Crystal & System & Theory & Remark & Result \\
\hline
first transition state in the aqueous cleavage of the Si-B bond of Si(OH)3-BH3⁻ (a cluster model of boron-doped silicon) by HF2⁻ & 3 further explicit waters, etchant at 1 mol/L, direct path with no adduct; at this point: H transfer & B3LYP-D4/C-PCM & continuum solvation is poor at so high a charge & Si-B bond distance (bond to the leaving group) 2.005 Å; magnitude of the imaginary vibrational frequency 407 cm⁻¹ \\
first transition state in the aqueous cleavage of the Si-B bond of SiH2(OH)-BH3⁻ (a cluster model of boron-doped silicon) by OH⁻ & 3 further explicit waters, etchant at 1 mol/L, direct path with no adduct; at this point: H transfer & B3LYP-D4/C-PCM & continuum solvation is poor at so high a charge & Si-B bond distance (bond to the leaving group) 2.029 Å; magnitude of the imaginary vibrational frequency 224 cm⁻¹ \\
the second transition state in the aqueous cleavage of the Si-B bond of SiH2(OH)-BH3⁻ (a cluster model of boron-doped silicon) by F⁻ & 3 further explicit waters, etchant at 1 mol/L, direct path with no adduct; at this point: Si-F forms and Si-B breaks & B3LYP-D4/C-PCM & continuum solvation is poor at so high a charge & Si-B bond distance (bond to the leaving group) 2.526 Å; magnitude of the imaginary vibrational frequency 68 cm⁻¹; length of the partially formed Si-F bond 2.905 Å; angle of the bond being formed to the leaving-group bond 146 deg \\